DFT results

| formula | system | functional | remark | passivation reaction energy (negative if exothermic) exchanging atoms with black P and Si (Fermi level at mid-gap of Si) [eV] |
|---|---|---|---|---|
| a Si dangling bond (backed by two N and one O) with P in place of the Si near the interface of Si2N2O on Si(001) | 3.4 Å into the amorphous Si2N2O from interface 2 | r2SCAN meta-GGA | one site in one model; not checked against measurements | 1.76 |